First-principles data

Task: estimate the rev-vdW-DF2 result for Ru in place of one Mo atom 0.1 Å below the Mo/Si-terminated tetragonal MoSi2(110) surface.
Answer: vertical position of Ru above the clean surface's outermost atoms -0.29 Å, off-center displacement of Ru 0.19 Å, nearest-neighbor Ru–Si distance 2.39 Å, net Bader charge of Ru -0.90 e and maximum relaxation distance of any host atom 0.06 Å